Computed values

Pb3MgS2Se2 [R3m, No. 160] / PBEsol / ΔEf -0.7 eV atom⁻¹
Pt5Zn [P4/mmm] / vdW-DF-cx / lowest optical-branch frequency at the BZ center (negative for an imaginary mode) 49.08 cm-1